Formula & Case & Functional & Remark & ⁷¹Ga QCC (C_Q) [MHz] \\
\hline
InGaZnO4 (amorphous) & Ga atom (bonded to 4 O at 1.80 to 1.85 Å) (the higher in coupling of 2 such), quenched structure 5, no defects & HSE06 on r2SCAN geometries & such values missed their lab check; a learned potential made the glass & 15.1 \\